Task: estimate the PBEsol result for Zr2N2Se [No. 194] (remark: without LO-TO splitting).
Answer: highest phonon wavenumber at q = 0 (without LO–TO splitting) 629 1/cm